First-principles data

DFT (r2SCAN) predicts that chalcopyrite SnZnP2 [No. 122] has a F_vib(50 K) of 40 meV per atom, a F_vib(100 K) of 37 meV per atom, a F_vib(200 K) of 21 meV per atom, a F_vib(298 K) of -4 meV per atom, a F_vib(600 K) of -124 meV per atom and a F_vib(1000 K) of -341 meV per atom.

DFT (r2SCAN) predicts that Al2Sr3Si2 [No. 71] has a F_vib(50 K) of 32 meV per atom, a F_vib(100 K) of 29 meV per atom, a F_vib(200 K) of 10 meV per atom, a F_vib(298 K) of -20 meV per atom, a F_vib(600 K) of -153 meV per atom and a F_vib(1000 K) of -389 meV per atom.

r²SCAN+U gives Zn2FeP2O8 [No. 2] a F_vib(50 K) of 85 meV per atom, a F_vib(100 K) of 83 meV per atom, a F_vib(200 K) of 74 meV per atom, a F_vib(298 K) of 58 meV per atom, a F_vib(600 K) of -22 meV per atom and a F_vib(1000 K) of -181 meV per atom.

DFT (r2SCAN) gives AlCa2SbO6 [No. 14] a F_vib(50 K) of 70 meV per atom, a F_vib(100 K) of 69 meV per atom, a F_vib(200 K) of 62 meV per atom, a F_vib(298 K) of 48 meV per atom, a F_vib(600 K) of -30 meV per atom and a F_vib(1000 K) of -189 meV per atom.

DFT (r2SCAN) predicts that Sr7H12Cl2 [No. 174] has a F_vib(50 K) of 98 meV per atom, a F_vib(100 K) of 95 meV per atom, a F_vib(200 K) of 85 meV per atom, a F_vib(298 K) of 69 meV per atom, a F_vib(600 K) of -10 meV per atom and a F_vib(1000 K) of -164 meV per atom.

DFT (r2SCAN) predicts that Sc5CuS8 [No. 216] has a F_vib(50 K) of 41 meV per atom, a F_vib(100 K) of 38 meV per atom, a F_vib(200 K) of 24 meV per atom, a F_vib(298 K) of 1 meV per atom, a F_vib(600 K) of -113 meV per atom and a F_vib(1000 K) of -323 meV per atom.

r²SCAN+U predicts that VSbP2O8 [No. 11] has a F_vib(50 K) of 89 meV per atom, a F_vib(100 K) of 87 meV per atom, a F_vib(200 K) of 79 meV per atom, a F_vib(298 K) of 65 meV per atom, a F_vib(600 K) of -10 meV per atom and a F_vib(1000 K) of -161 meV per atom.

DFT (r2SCAN) gives Pd2O2F3 [No. 15] a F_vib(50 K) of 62 meV per atom, a F_vib(100 K) of 60 meV per atom, a F_vib(200 K) of 51 meV per atom, a F_vib(298 K) of 35 meV per atom, a F_vib(600 K) of -53 meV per atom and a F_vib(1000 K) of -226 meV per atom.

DFT (r2SCAN) gives banalsite (Al4BaNa2Si4O16) [No. 45] a F_vib(50 K) of 89 meV per atom, a F_vib(100 K) of 88 meV per atom, a F_vib(200 K) of 80 meV per atom, a F_vib(298 K) of 66 meV per atom, a F_vib(600 K) of -8 meV per atom and a F_vib(1000 K) of -157 meV per atom.

DFT (r2SCAN) predicts that ordered Hf0.5Ti0.5N [No. 123] has a F_vib(50 K) of 64 meV per atom, a F_vib(100 K) of 62 meV per atom, a F_vib(200 K) of 53 meV per atom, a F_vib(298 K) of 36 meV per atom, a F_vib(600 K) of -52 meV per atom and a F_vib(1000 K) of -224 meV per atom.

DFT (r2SCAN) predicts that Sr4CN4 [No. 62] has a F_vib(50 K) of 62 meV per atom, a F_vib(100 K) of 59 meV per atom, a F_vib(200 K) of 43 meV per atom, a F_vib(298 K) of 19 meV per atom, a F_vib(600 K) of -93 meV per atom and a F_vib(1000 K) of -297 meV per atom.

r²SCAN+rVV10 predicts that La2OSe2 [No. 62] has a F_vib(50 K) of 30 meV per atom, a F_vib(100 K) of 26 meV per atom, a F_vib(200 K) of 5 meV per atom, a F_vib(298 K) of -27 meV per atom, a F_vib(600 K) of -167 meV per atom and a F_vib(1000 K) of -411 meV per atom.

DFT (r2SCAN) predicts that monazite-type CaSeO4 [No. 14] has a F_vib(50 K) of 72 meV per atom, a F_vib(100 K) of 70 meV per atom, a F_vib(200 K) of 59 meV per atom, a F_vib(298 K) of 41 meV per atom, a F_vib(600 K) of -49 meV per atom and a F_vib(1000 K) of -222 meV per atom.

DFT (r2SCAN) gives Ag2MgSiSe3S [Cm] a F_vib(50 K) of 32 meV per atom, a F_vib(100 K) of 26 meV per atom, a F_vib(200 K) of 2 meV per atom, a F_vib(298 K) of -31 meV per atom, a F_vib(600 K) of -177 meV per atom and a F_vib(1000 K) of -429 meV per atom.

DFT (r2SCAN) predicts that BaH2SiP4O14 [No. 2] has a F_vib(50 K) of 117 meV per atom, a F_vib(100 K) of 116 meV per atom, a F_vib(200 K) of 109 meV per atom, a F_vib(298 K) of 97 meV per atom, a F_vib(600 K) of 33 meV per atom and a F_vib(1000 K) of -101 meV per atom.

r²SCAN+U gives Na2CoH2P2O6 [No. 19] a F_vib(50 K) of 107 meV per atom, a F_vib(100 K) of 105 meV per atom, a F_vib(200 K) of 96 meV per atom, a F_vib(298 K) of 81 meV per atom, a F_vib(600 K) of 3 meV per atom and a F_vib(1000 K) of -150 meV per atom.

DFT (r2SCAN) gives RhZnBa2O6 [No. 225] a F_vib(50 K) of 51 meV per atom, a F_vib(100 K) of 49 meV per atom, a F_vib(200 K) of 37 meV per atom, a F_vib(298 K) of 16 meV per atom, a F_vib(600 K) of -88 meV per atom and a F_vib(1000 K) of -283 meV per atom.

DFT (r2SCAN) gives KLuO2 [R-3m] a F_vib(50 K) of 48 meV per atom, a F_vib(100 K) of 46 meV per atom, a F_vib(200 K) of 34 meV per atom, a F_vib(298 K) of 12 meV per atom, a F_vib(600 K) of -94 meV per atom and a F_vib(1000 K) of -292 meV per atom.

r²SCAN+rVV10 gives In5AgSe4S4 [No. 111] a F_vib(50 K) of 28 meV per atom, a F_vib(100 K) of 22 meV per atom, a F_vib(200 K) of -1 meV per atom, a F_vib(298 K) of -35 meV per atom, a F_vib(600 K) of -184 meV per atom and a F_vib(1000 K) of -439 meV per atom.

r²SCAN+rVV10 gives Sb2TeSe2 [No. 160] a F_vib(50 K) of 17 meV per atom, a F_vib(100 K) of 10 meV per atom, a F_vib(200 K) of -20 meV per atom, a F_vib(298 K) of -61 meV per atom, a F_vib(600 K) of -234 meV per atom and a F_vib(1000 K) of -522 meV per atom.

DFT (r2SCAN) predicts that monoclinic Lu2O3 [No. 12] has a F_vib(50 K) of 57 meV per atom, a F_vib(100 K) of 55 meV per atom, a F_vib(200 K) of 43 meV per atom, a F_vib(298 K) of 23 meV per atom, a F_vib(600 K) of -76 meV per atom and a F_vib(1000 K) of -263 meV per atom.

DFT (r2SCAN) predicts that SrVHTeO6 [P21/c] has a F_vib(50 K) of 89 meV per atom, a F_vib(100 K) of 87 meV per atom, a F_vib(200 K) of 76 meV per atom, a F_vib(298 K) of 58 meV per atom, a F_vib(600 K) of -32 meV per atom and a F_vib(1000 K) of -203 meV per atom.

DFT (r2SCAN) predicts that ZrCu2Te2S [No. 12] has a F_vib(50 K) of 28 meV per atom, a F_vib(100 K) of 23 meV per atom, a F_vib(200 K) of 1 meV per atom, a F_vib(298 K) of -32 meV per atom, a F_vib(600 K) of -175 meV per atom and a F_vib(1000 K) of -426 meV per atom.

DFT (r2SCAN) predicts that K2Hf2O5 [Pnna] has a F_vib(50 K) of 55 meV per atom, a F_vib(100 K) of 52 meV per atom, a F_vib(200 K) of 39 meV per atom, a F_vib(298 K) of 18 meV per atom, a F_vib(600 K) of -86 meV per atom and a F_vib(1000 K) of -280 meV per atom.

DFT (r2SCAN) gives Ag2S [No. 63] a F_vib(50 K) of 20 meV per atom, a F_vib(100 K) of 10 meV per atom, a F_vib(200 K) of -23 meV per atom, a F_vib(298 K) of -68 meV per atom, a F_vib(600 K) of -248 meV per atom and a F_vib(1000 K) of -546 meV per atom.

DFT (r2SCAN) gives Y2Se2S [No. 63] a F_vib(50 K) of 29 meV per atom, a F_vib(100 K) of 24 meV per atom, a F_vib(200 K) of 4 meV per atom, a F_vib(298 K) of -28 meV per atom, a F_vib(600 K) of -167 meV per atom and a F_vib(1000 K) of -412 meV per atom.

DFT (r2SCAN) predicts that CaGa2O4 [P21/c] has a F_vib(50 K) of 67 meV per atom, a F_vib(100 K) of 65 meV per atom, a F_vib(200 K) of 55 meV per atom, a F_vib(298 K) of 38 meV per atom, a F_vib(600 K) of -51 meV per atom and a F_vib(1000 K) of -224 meV per atom.

r²SCAN+rVV10 predicts that SiTeS [No. 14] has a F_vib(50 K) of 43 meV per atom, a F_vib(100 K) of 38 meV per atom, a F_vib(200 K) of 18 meV per atom, a F_vib(298 K) of -11 meV per atom, a F_vib(600 K) of -140 meV per atom and a F_vib(1000 K) of -368 meV per atom.

r²SCAN+rVV10 gives ordered Sr0.25Ca0.75Te [No. 65] a F_vib(50 K) of 21 meV per atom, a F_vib(100 K) of 15 meV per atom, a F_vib(200 K) of -11 meV per atom, a F_vib(298 K) of -48 meV per atom, a F_vib(600 K) of -208 meV per atom and a F_vib(1000 K) of -479 meV per atom.

DFT (r2SCAN) gives Hf2Hg [I4/mmm] a F_vib(50 K) of 17 meV per atom, a F_vib(100 K) of 9 meV per atom, a F_vib(200 K) of -21 meV per atom, a F_vib(298 K) of -63 meV per atom, a F_vib(600 K) of -237 meV per atom and a F_vib(1000 K) of -527 meV per atom.

DFT (r2SCAN) predicts that Cs2LiAl3F12 [R-3m] has a F_vib(50 K) of 59 meV per atom, a F_vib(100 K) of 56 meV per atom, a F_vib(200 K) of 44 meV per atom, a F_vib(298 K) of 24 meV per atom, a F_vib(600 K) of -75 meV per atom and a F_vib(1000 K) of -263 meV per atom.

DFT (r2SCAN) gives Ti2NiS4 [No. 12] a F_vib(50 K) of 43 meV per atom, a F_vib(100 K) of 41 meV per atom, a F_vib(200 K) of 29 meV per atom, a F_vib(298 K) of 7 meV per atom, a F_vib(600 K) of -101 meV per atom and a F_vib(1000 K) of -303 meV per atom.